With PBEsol, we obtain for VCoSi (vanadium cobalt silicide) [#216] a hole conductivity effective mass (directional harmonic mean) of 0.693 m₀.

With PBEsol, we obtain for YTaO4 [P21] (+1.12% shear strain between [001] and [010]) a hole conductivity effective mass (directional harmonic mean) of 1.889 m₀, a strain energy per atom of 0.368 meV/atom and a tangential stress of 0.899 GPa.

Calculations on SnGeO4 [P21/c] with revPBE+D3 yield a hole conductivity effective mass (directional harmonic mean) of 1.574 m₀.

Calculations on HfZrO4 (hafnium zirconium oxide) [#166] with PBE yield a hole conductivity effective mass (directional harmonic mean) of 0.706 m₀.

Calculations on Pb2SnTiO6 (lead tin titanium oxide) [#25] with LDA yield a hole conductivity effective mass (directional harmonic mean) of 0.534 m₀.

With rVV10, we obtain for Ruddlesden-Popper Sr2ZrO4 [I4/mmm] a hole conductivity effective mass (directional harmonic mean) of 1.473 m₀.

With PBE, we obtain for ScLuAl2O6 [I-42m] a hole conductivity effective mass (directional harmonic mean) of 1.157 m₀.

With LDA, we obtain for Rb3Bi intermetallic [#225] (at p = 2 GPa) a hole conductivity effective mass (directional harmonic mean) of 0.597 m₀.

With SCAN, we obtain for a nanosheet of WTe2 (tungsten telluride) (uniaxial ε = +1.5% along the shortest lattice translation) a hole conductivity effective mass (directional harmonic mean) of 0.358 m₀, a strain energy per atom of 1.898 meV/atom and a σ2D (uniaxial, tensile positive) of 1.323 N/m.

Calculations on TaNb2VO10 [Pm] (+2% uniaxial strain along [010], other dimensions held) with PBEsol+U (remark: doubtful: the differences between the cells may be largely numerical noise or rounding) yield a hole conductivity effective mass (directional harmonic mean) of 2.416 m₀.

Calculations on Sc2O3 (scandium oxide) [#160] (uniaxially strained by +2.4% along [11-20]) with PBEsol yield a hole conductivity effective mass (directional harmonic mean) of 0.977 m₀, a strain energy per atom of 2.729 meV/atom and a uniaxial stress (+ tensile, − compressive) of 3.025 GPa.

Calculations on Ga2AlP3 (gallium aluminum phosphide) [#36] (+1.6% isotropic strain within the (100) plane) with PBEsol yield a hole conductivity effective mass (directional harmonic mean) of 0.296 m₀, a strain energy per atom of 5.566 meV/atom and an average in-plane stress (σxx + σyy)/2 (tensile > 0) of 2.820 GPa.

With PBE, we obtain for Ruddlesden–Popper Li2SrNb2O7 [#139] (-1% isotropic strain within the (001) plane) a hole conductivity effective mass (directional harmonic mean) of 1.758 m₀, a strain energy per atom of 2.407 meV/atom and an average in-plane stress (σxx + σyy)/2 (tensile > 0) of -3.218 GPa.

With PBE, we obtain for Li6SiMoO8 [Pm] (+3% biaxial strain in the (001) plane, other dimensions held) (remark: doubtful) a hole conductivity effective mass (directional harmonic mean) of 7.779 m₀.

Calculations on Pb2HfTiO6 (lead hafnium titanium oxide) [#38] with AM05 yield a hole conductivity effective mass (directional harmonic mean) of 0.547 m₀.

Calculations on Ga5Al3Se8 (gallium aluminum selenide) [#156] with PBE+D3(BJ) yield a hole conductivity effective mass (directional harmonic mean) of 0.312 m₀.

Calculations on NaCrO2 [C2/m] with PBE yield a hole conductivity effective mass (directional harmonic mean) of 2.508 m₀ and a largest atomic spin magnetic moment of 2.733 μ_B.

With PBE, we obtain for BaCaTi2O6 (barium calcium titanium oxide) [#99] (biaxially strained by +3% in the (001) plane, cell otherwise fixed) (remark: doubtful) a hole conductivity effective mass (directional harmonic mean) of 1.677 m₀.

Calculations on a sheet of CdZnCl4 with LDA+U (remark: doubtful) yield a hole conductivity effective mass (directional harmonic mean) of 0.936 m₀.

Calculations on SnGeSeTe [#26] (-1% isotropic strain within the (100) plane) with rev-vdW-DF2 (remark: doubtful: the gap is so narrow that the bands may be inverted) yield a hole conductivity effective mass (directional harmonic mean) of 0.165 m₀.

Calculations on PdPtBr4 (palladium platinum bromide) [#7] with PBEsol (remark: doubtful) yield a hole conductivity effective mass (directional harmonic mean) of 3.101 m₀.

Calculations on BaSrZr2O6 (barium strontium zirconium oxide) [#44] with PBE+U (remark: doubtful) yield a hole conductivity effective mass (directional harmonic mean) of 2.401 m₀.

Calculations on TiGaCl6 (titanium gallium chloride) [#146] with r2SCAN+rVV10 yield a hole conductivity effective mass (directional harmonic mean) of 3.818 m₀ and a largest atomic spin magnetic moment of 0.789 μ_B.

Calculations on cubic Rb2SnBr6 with GLLB-SC (remark: doubtful) yield a hole conductivity effective mass (directional harmonic mean) of 1.515 m₀.